{"compound": "GaP", "system": "Hf_Ga defect, charge 0, spin 1/2, about D2 symmetry, nucleus: P with 4 Ga at 2.35 to 2.36 Å, 5.99 Å from the atom with the most spin, mean of 4 alike", "method": "PBEsol on HSE06 geometries", "remark": "the isotropic part lacks core polarization; in a test radical the isotropic part was over 25% off the all-electron value", "isotropic ³¹P hyperfine coupling a [MHz]": 14.3, "axial ³¹P hyperfine coupling b (A∥ = a + 2b) [MHz]": 1.71}